Q: What does DFT-r2SCAN give for wurtz-stannite MgCu2SiSe4 (shear strain of +4.5% between the [010] and [100] directions)?
A: The static dielectric constant is 9.0.

Q: What does DFT-HSE06 give for B4 MgSe?
A: The computed energy band gap is 3.67 eV.
When MgSe (zinc blende, F-43m) is measured, the band gap is 4.05 eV (300 K).

Q: What does HISS give for PtB in Pnma (on the lattice of NiB)?
A: The computed energy band gap is 0.00 eV.

Q: What does DFT-r2SCAN give for ordered Ge0.75Si0.25O2 in Pmmm?
A: The volume is 9.0 Å3/atom.